First-principles data

We ran DFT (r2SCAN) on diffusion of the interstitial O along the coherent interface of C54 TiSi2(001) with O-terminated α-quartz SiO2(0001) (supercell of 1:1 surface unit cells, 0.1° in-plane rotation, -2.9% and -3.4% strain applied to SiO2, indexed with a < b < c) (remark: this method missed its lab check; an idealized interface) and found that its segregation energy from the same defect in bulk TiSi2 (negative if bound) is -2.89 eV.

We ran DFT (r2SCAN) on diffusion of the Si vacancy along the coincidence interface of C54 TiSi2(001) with N-terminated TiN(111) (supercell of 7:19 surface unit cells, 4.2° in-plane rotation, -3.1% and -3.6% strain applied to TiN, indexed with a < b < c) (remark: this method missed its lab check; an idealized interface) and found that its segregation energy from the same defect in bulk TiSi2 (negative if bound) is -3.00 eV.

We ran DFT (r2SCAN) on diffusion of the pair of substitutional B and a vacancy on Si sites along the (101) twin boundary in C54 TiSi2 (axes labelled shortest to longest as a, b, c) (remark: not checked against measurements) and found that its segregation energy from the same defect in bulk TiSi2 (negative if bound) is -1.42 eV.